Computed values

crystal & functional & remark & result \\
\hline
adjacent substitutional zirconium (on the molybdenum site) and oxygen (on the sulfur site) in free-standing monolayer 2H-MoS2 & rev-vdW-DF2 & not checked against measurements & formation energy when neutral (from hcp Zr, O2 gas, bcc Mo and α-S) -2.15 eV \\
Sn adatom on free-standing monolayer InSe & DFT-HSE06 & not checked against measurements & charge-neutral formation energy, α-Sn reference 2.21 eV \\
Al substituting for Se in free-standing monolayer 1T-PtSe2 & r2SCAN+rVV10 & depends on the cell's size; not checked against measurements & E_form⁰ with respect to fcc Al and solid Se 1.06 eV \\